Calculated properties

wurtzite AlN (P6₃mc), pair made of a magnesium-for-aluminum substitution and a zirconium-for-aluminum substitution, charge -1, spin 1/2, about Cs symmetry, nucleus: Al with 4 N at 1.84 to 1.90 Å, 3.25 Å from the atom with the most spin, mean of 2 alike; r2SCAN on HSE06 geometries; quadrupole coupling eQVzz/h of ²⁷Al: 2.84 MHz; net spin on the atom (in its Voronoi cell): 0.008 electrons